compound; case; theory; remark; E_t − E_V (+2/0, m-HfO2) [eV]
Hf on Si's site near the interface of monoclinic HfO2(001) on amorphous SiO2; 2.6 Å into the amorphous SiO2 from interface 2, at a site bonded to 4 O; r2SCAN meta-GGA; "one site in one model; includes a wider rearrangement of the stack; involves a charge at which the stack's own anions bond to each other; its depth differs with its charge; the same calculation in HSE06 missed its lab check"; 0.66